DFT results

## GaAuCl₄ (C2/m, No. 12)
PBE+D3(BJ) results
theoretical density: 4.790 g/cc
average nearest-neighbor distance ⟨d_NN⟩: 2.435 Å
lattice parameter along the a axis: 11.69 Å
lattice parameter b: 3.560 Å
cell parameter along the c axis: 6.962 Å
β (conventional cell): 102.3 degrees